Computed values

| formula | system | method | equilibrium length of the product's new O-H bond [Å] |
|---|---|---|---|
| α-quartz SiO2(10-10) with 7.6 × 10¹⁴ vicinal silanols cm⁻² | etch step (*O)SiF3 + HF(g) + NH3(g) → *OH + NH3(g) + SiF4(g) (HF breaking the last Si-O back bond, with NH3 as the proton's relay; once the site has reacted with 2 HF), 1.31 nm² supercell | r2SCAN+rVV10 | 0.96 |